Within r²SCAN, the (110) surface of Zr3TiRh4 in P4/mmm, #123 (4.4-Å-thick slab) is found to have an E_vac − E_F of 3.83 eV.
The (010) surface of NbTi5C6 in C2/m, #12 (9.2-Å-thick slab) was studied in PBEsol, where its E_vac − E_F equals 3.86 eV.